DFT results

GGA-PBE predicts that rhombohedral Hf1 Li8 O6 [R-3, rhombohedral] has a calculated smallest direct gap of 5.323 eV.

GW (G0W0@LDA) predicts that wurtzite ZnS [P63mc, hexagonal] (uniaxial strain ε = +2.4% along [11-20]) has a calculated smallest direct gap of 3.356 eV. When unstrained ZnS (2H, P63mc) is measured, the band gap is 3.91 eV (2 K, gap at Gamma).

GGA-PBE gives rutile TiO2 [P42/mnm, tetragonal] (under 6 GPa) a calculated smallest direct gap of 1.839 eV. Measurements on TiO2 (rutile, P42/mnm) at ambient pressure find a smallest direct gap of 3.2 eV.

PBEsol+D3(BJ) predicts that calomel (HgCl) ((100) biaxial strain, ε = -1%) has a calculated smallest direct gap of 3.101 eV.

HSE06+D3(BJ) gives tetragonal Hg3 S2 Se1 [I-4m2, tetragonal] a calculated smallest direct gap of 0.205 eV.

MS2 predicts that ScInN2 [Pm] has a calculated smallest direct gap of 1.884 eV.

GW (G0W0@PBE) gives β-PbF2 ((001) biaxial strain, ε = +2.4%) a calculated smallest direct gap of 6.425 eV. When unstrained PbF2 (cubic, Fm-3m) is measured, the band gap is 5.0 eV.

GGA-PBE gives monoclinic Ge2 Hf1 O8 Ti1 [Pm, monoclinic] (uniaxial strain ε = +2.4% along [010]) a calculated smallest direct gap of 3.421 eV.